Calculated properties

| Compound | Space group | Method | Remark | ΔE_mix vs. P63mc CdS and P63mc CdO [meV/atom] |
|---|---|---|---|---|
| Cd2 O1 S1 | Pmc21 | vdW-DF3-opt2 | doubtful: it includes the strain energy of another functional's geometry | 28.87 |